Computed values

| Formula | System | Theory | Remark | d<sub>min</sub>(W–Ge), q = -1 [Å] | Tungsten displacement from the lattice site in the -1 charge state [Å] |
|---|---|---|---|---|---|
| zinc-blende Ge<sub>0.5</sub>Si<sub>0.5</sub> | point defect W<sub>Si</sub> | DFT-r2SCAN | this charge state isn't settled | 2.43 | 0.02 |